Computed values

NbOI2-structured monolayer NbOCl2, at +1% biaxial strain, uniform polarization reversal at fixed lattice, at the transition state
functional: r2SCAN+rVV10
remark: not checked against measurements
minimum Nb–O distance for 6-fold coordinated Nb: 1.80 Å
longest Nb–O bond distance at the 6-coordinate Nb site: 2.10 Å
minimum Nb–Cl distance for 6-fold coordinated Nb: 2.44 Å
longest Nb–Cl bond distance at the 6-coordinate Nb site: 2.53 Å